Calculated properties

Q: What does r2SCAN give for Nb3AuGa2 (space group Cmmm)?
A: The Ga 4p PDOS per atom integrated over occupied states is 2.3 and the centroid of the occupied Ga 4p PDOS (E_F = 0) is -3.36 eV.

Q: What does r2SCAN give for V4MnAl (space group C2/m)?
A: The V 3d PDOS per atom integrated over occupied states is 4.0, the centroid of the occupied V 3d PDOS (E_F = 0) is -1.59 eV, the Mn 3d PDOS per atom integrated over occupied states is 5.8, the centroid of the occupied Mn 3d PDOS (E_F = 0) is -2.30 eV, the Al 3p PDOS per atom integrated over occupied states is 2.7 and the centroid of the occupied Al 3p PDOS (E_F = 0) is -2.92 eV.

Q: What does r2SCAN+rVV10 give for defect chalcopyrite HgGa2Te4?
A: The valence-band separation E_v1 − E_v2 is 0.00 eV.

Task: estimate the r2SCAN+U result for Sr2NiSbO6 (space group C2/m, monoclinic).
Answer: Ni 3d PDOS per atom integrated over occupied states 8.0, centroid of the occupied Ni 3d PDOS (E_F = 0) -3.51 eV, Sb 5s PDOS per atom integrated over occupied states 0.6, centroid of the occupied Sb 5s PDOS (E_F = 0) -8.29 eV, Sb 5p PDOS per atom integrated over occupied states 1.0 and centroid of the occupied Sb 5p PDOS (E_F = 0) -4.83 eV

Task: estimate the r2SCAN result for Gd10S19 (space group P4_2/n, tetragonal).
Answer: mean atomic volume 21.0 A^3/atom

Q: What does r2SCAN give for La6RhAl2 (space group P-62m, hexagonal)?
A: The net spin moment is 0.00 μ_B/atom.

Task: estimate the r2SCAN+rVV10 result for Ca6PtP2 (space group P-62m).
Answer: crystallographic density D_x 3.63 g/cm³

Q: What does r2SCAN+rVV10 give for Sr8As5Cl (space group I-4, tetragonal)?
A: The effective mass of holes in the a–b plane is 0.75 mₑ and the hole effective mass along [001] is 1.1 mₑ.

Q: What does r2SCAN give for Sr2CuAu6Si (space group R-3m, rhombohedral)?
A: The average Bader volume of Sr is 20.4 Å^3, the average Bader volume of Cu is 12.9 Å^3, the average Bader volume of Au is 26.7 Å^3 and the average Bader volume of Si is 9.9 Å^3.

Task: estimate the r2SCAN result for Sc4AsSeS2 (space group P2/m, monoclinic).
Answer: average Bader volume of Sc 11.0 Å^3, average Bader volume of As 28.9 Å^3, average Bader volume of Se 28.5 Å^3 and average Bader volume of S 25.4 Å^3

Q: What does r2SCAN+rVV10 give for Ba2ZnAs2 (space group Ibam, orthorhombic)?
A: The hole effective mass along [001] is 0.22 mₑ, the a-axis hole mass m_h,a is 1.7 mₑ and the effective mass of holes in the b direction is 3.1 mₑ.

Q: What does r2SCAN give for WRh2Pt2 (space group C2/m)?
A: The formation energy is -0.22 eV atom⁻¹.

Task: estimate the r2SCAN+SOC result for C8H16N6S2 (space group C2/c, monoclinic).
Answer: spin splitting ΔE_VB 0.00 meV, k-linear spin-splitting coefficient of the valence band 0.00 eV Å, spin-orbit-induced spin splitting in the conduction band 0.00 meV and coefficient α of the linear-in-k spin splitting in the conduction band 0.00 eV Å

Task: estimate the r2SCAN+U shifted to the HSE06 gap result for Cs2KU2Si4O14 (space group P2/m).
Answer: refractive index in the long-wavelength limit 1.70, high-frequency dielectric constant 2.89, index of refraction at 589 nm 1.72, optical anisotropy Δn in the long-wavelength limit 0.089, Δn at 589 nm 0.103 and Abbe number (ν_d) 36

Task: estimate the r2SCAN result for LaRu2GeAs (space group I4mm, tetragonal).
Answer: bulk elastic modulus 127 GPa

Q: What does r2SCAN shifted to the HSE06 gap give for LaTeF (space group P6_3/mmc, hexagonal)?
A: The ordinary index n_o at 589 nm (E ⊥ c) is 2.81 and the real part of the refractive index for E ∥ c at 589 nm is 3.09.

Task: estimate the r2SCAN result for Sr2Au4Ge3As (space group P-4m2, tetragonal).
Answer: width of the hyperbolic frequency range 0.00 eV and mean ε2 over 800–2500 nm (interband only, no Drude term) 39

Q: What does r2SCAN+U give for Bi2CoSbO8 (space group Cmmm, orthorhombic)?
A: The DOS(E_F) is 0.13 per eV per atom.

Q: What does r2SCAN give for SrSn2 (space group P-3m1)?
A: The ρλ product along the least favorable axis is 239 ×10⁻¹⁶ Ω m².

Task: estimate the r2SCAN result for HfPdCu4 (space group F-43m).
Answer: Hf 5d PDOS per atom integrated over occupied states 3.2, centroid of the occupied Hf 5d PDOS (E_F = 0) -2.71 eV, Pd 4d PDOS per atom integrated over occupied states 9.3, centroid of the occupied Pd 4d PDOS (E_F = 0) -3.13 eV, Cu 3d PDOS per atom integrated over occupied states 9.7 and centroid of the occupied Cu 3d PDOS (E_F = 0) -3.25 eV

Q: What does r2SCAN give for VWIr3 (space group P-1, triclinic)?
A: The unscreened plasma energy of the conduction electrons is 3.77 eV, the minimum unscreened plasma energy over polarizations is 3.37 eV, the total solar absorptance of an opaque surface is 34 %, the luminous transmittance of a 10 nm thick film is 11 %, the width of the hyperbolic frequency range is 0.00 eV and the mean ε2 over 800–2500 nm (interband only, no Drude term) is 66.

Task: estimate the r2SCAN result for BaCu2Ga5 (space group Immm, orthorhombic).
Answer: mean Bader effective charge Q_B of Ba 1.21 e, mean Bader effective charge Q_B of Cu -0.44 e and mean Bader effective charge Q_B of Ga -0.06 e

Task: estimate the r2SCAN+rVV10 shifted to the HSE06 gap result for Tl2YUS4 (space group P2/m, monoclinic).
Answer: n_b(589 nm) 1.65, n (E ∥ a, λ = 589 nm) 2.21 and index of refraction at 589 nm for light polarized perpendicular to the ab-plane 2.57

Task: estimate the r2SCAN result for V2Rh6Ir (space group C2/m, monoclinic).
Answer: V 3d PDOS per atom integrated over occupied states 3.8, centroid of the occupied V 3d PDOS (E_F = 0) -2.29 eV, Rh 4d PDOS per atom integrated over occupied states 8.2, centroid of the occupied Rh 4d PDOS (E_F = 0) -3.04 eV, Ir 5d PDOS per atom integrated over occupied states 7.8 and centroid of the occupied Ir 5d PDOS (E_F = 0) -3.74 eV